When Ca3Mg5C16 [No. 69] is calculated with DFT (LDA) (remark: doubtful: it includes the strain energy of another functional's geometry), the energy of mixing ΔE_mix (reference states: MgC2 and CaC2, both in space group P42/mnm) is 12.84 meV/atom.